Calculated properties

gaseous [W(OMe)5]2
functional: PBE0-D3(BJ)
remark: a ground state's spin is unsure
d_min(W-O), central atom to ligand: 1.895 Å
maximum W-O distance between the central atom and its ligands: 2.111 Å
q_IAO of the central W: 1.82 e
Bader partial charge on the W centre: 2.87 e
through-space distance between the two central atoms: 3.333 Å